We ran GGA-PBE on LiNaS in F-43m, no. 216 (remark: doubtful) and found that its mean Grüneisen parameter at 300 K is 1.666.